DFT results

r2SCAN+D3(BJ)+SOC run on rhombohedral HfSn₃S₇Se (R3m) finished: calculated maximum bandgap in the neighbourhood of the Fermi energy = 0.920 eV, calculated HOMO-LUMO energy gap ΔE_HL = 0.920 eV
HSE06+D3(BJ) run on Bi2InSb3Te9 (P3m1), Zr substituting for Bi (site 1 of 2), 1 in 6 finished: calculated maximum bandgap in the neighbourhood of the Fermi energy = 0.391 eV, calculated HOMO-LUMO energy gap ΔE_HL = 0.000 eV
hybrid DFT (HSE06) run on orthorhombic Cs₃Ag₂Cl₃Br₂ (Fmmm), Cl-site I (next to 6 Cs), 1 out of 9 finished: calculated maximum bandgap in the neighbourhood of the Fermi energy = 3.046 eV, calculated HOMO-LUMO energy gap ΔE_HL = 3.046 eV
DD-RSH-CAM run on triclinic Gd₂CuS₂Te₂O₁₄ (P1̄), neutral vacancy on the O sublattice (site 7 of 7), 42-atom simulation cell (remark: doubtful) finished: calculated maximum bandgap in the neighbourhood of the Fermi energy = 6.462 eV
hybrid DFT (HSE06) run on SiS, neutral vacancy on the S sublattice in a sheet, 48-atom simulation cell finished: calculated maximum bandgap in the neighbourhood of the Fermi energy = 1.055 eV, calculated HOMO-LUMO energy gap ΔE_HL = 1.055 eV
hybrid DFT (HSE06) run on orthorhombic Rb₂ZnPo₂ (Ibam) finished: calculated maximum bandgap in the neighbourhood of the Fermi energy = 1.967 eV, calculated HOMO-LUMO energy gap ΔE_HL = 1.967 eV
hybrid DFT (HSE06) run on trigonal Pb₅CdS₆ (P3̄m1) finished: calculated maximum bandgap in the neighbourhood of the Fermi energy = 0.974 eV, calculated HOMO-LUMO energy gap ΔE_HL = 0.974 eV
hybrid DFT (HSE06) run on monoclinic Ag₂HgBr₂I₂ (C2) finished: calculated maximum bandgap in the neighbourhood of the Fermi energy = 2.310 eV, calculated HOMO-LUMO energy gap ΔE_HL = 2.310 eV
HISS run on P2WO8, Si substituting for P in a sheet, 1 in 6 (remark: doubtful: differences from other cells or methods may come from unequal k-meshes, smearings or other settings) finished: calculated maximum bandgap in the neighbourhood of the Fermi energy = 3.192 eV, calculated HOMO-LUMO energy gap ΔE_HL = 3.192 eV, highest spin magnetic moment among all atomic sites = 0.725 μB
hybrid DFT (HSE06) run on tetragonal CuIn₅S₄Se₄ (P4̄2m), neutral vacancy on the Se sublattice, 28-atom simulation cell finished: calculated maximum bandgap in the neighbourhood of the Fermi energy = 1.385 eV, calculated HOMO-LUMO energy gap ΔE_HL = 1.385 eV; vs observed: CuIn5S4Se4 (phase not stated): band gap 1.3 eV (film, spray-pyrolysed)
HSE06+D3(BJ) run on monoclinic SiS₂ (P2₁/c), Si-site In, 1 out of 12 finished: calculated maximum bandgap in the neighbourhood of the Fermi energy = 3.557 eV, calculated HOMO-LUMO energy gap ΔE_HL = 0.175 eV, net magnetic moment of the simulation cell (spin only) = 1 μB, highest spin magnetic moment among all atomic sites = 0.314 μB
vdW-DF-cx run on orthorhombic Cs₂Li₃GaO₄ (Ibam), Li-site Na (site 2 of 2), 1 out of 12 finished: calculated maximum bandgap in the neighbourhood of the Fermi energy = 3.826 eV, calculated HOMO-LUMO energy gap ΔE_HL = 3.826 eV
hybrid DFT (HSE06) run on RbPbSbCl6 (P312) finished: calculated maximum bandgap in the neighbourhood of the Fermi energy = 3.875 eV, calculated HOMO-LUMO energy gap ΔE_HL = 3.875 eV
PBE0 run on orthorhombic In₄PAs₃ (Pmn2₁) finished: calculated maximum bandgap in the neighbourhood of the Fermi energy = 1.236 eV, calculated HOMO-LUMO energy gap ΔE_HL = 1.236 eV
hybrid DFT (HSE06) run on monoclinic AuBiO₂ (C2/m), neutral vacancy on the Bi sublattice, 32-atom simulation cell finished: calculated maximum bandgap in the neighbourhood of the Fermi energy = 1.449 eV, calculated HOMO-LUMO energy gap ΔE_HL = 0.000 eV
DFT (r2SCAN) run on trigonal MgHgZn₄Te₆ (P3m1) finished: calculated maximum bandgap in the neighbourhood of the Fermi energy = 0.987 eV, calculated HOMO-LUMO energy gap ΔE_HL = 0.987 eV